{"compound": "(110) TiRuRhZn surface", "space_group": "P4mm, no. 99", "system": "8.6 Å film", "method": "GGA-PBEsol", "E_vac − EF [eV]": 4.71}
{"compound": "CoNi3", "space_group": "P4/mmm, no. 123", "method": "PET-OMat-S (machine-learned potential)", "remark": "without LO-TO splitting", "ω_max(Γ) [cm^-1]": 281}
{"compound": "CaCu2Al", "space_group": "P6_3/mmc, no. 194", "method": "PET-OMAD-S (machine-learned potential)", "bulk modulus [GPa]": 53}
{"compound": "TaNbIn", "space_group": "I4mm, no. 107", "system": "Sn dopant on an In site, 1 in 9", "method": "GGA-PBEsol", "ΔE_sub [eV]": -0.65}
{"compound": "CaTi2O4", "space_group": "Cmcm, no. 63", "system": "P dopant on a Ti site, 8.33% P", "method": "GGA-PBEsol", "near-Fermi-level density of states (DOS, window half-width ≈ 0.4 eV) [states/eV per atom]": 0.416}
{"compound": "ordered YOBr0.5I0.5", "space_group": "P4mm, no. 99", "system": "Se dopant on a Br site, 1 in 4", "method": "GW (G₀W₀@HSE06)", "calculated largest gap near EF [eV]": 2.894, "calculated ε(lowest unoccupied) − ε(highest occupied) [eV]": 2.162}
{"compound": "MnNi6Ga", "space_group": "P4/mmm, no. 123", "method": "GGA-PBEsol", "near-Fermi-level density of states (DOS, window half-width ≈ 0.4 eV) [states/eV per atom]": 1.056, "spin polarisation near the Fermi level [%]": 3.68, "largest local magnetic moment (spin contribution) [μB]": 3.006}
{"compound": "(111) Rb2OsF6 surface", "space_group": "Fm-3m, no. 225", "system": "14.9 Å film", "method": "HSE", "remark": "doubtful", "E_vac − E_CBM [eV]": 3.12}